Simulation summary

a single Cl adatom on Cu(100) was studied in DFT (PBEsol) (remark: not checked against measurements), where its adatom binding energy relative to the free atom (negative = bound) equals -3.765 eV.
Within r²SCAN+rVV10, a single Mo adatom on two layers of pseudomorphic Ag on Mo(110) (remark: this method missed its lab check on metal adatoms; the added element's arrangement is assumed) is found to have an adatom binding energy relative to the free atom (negative = bound) of -2.146 eV.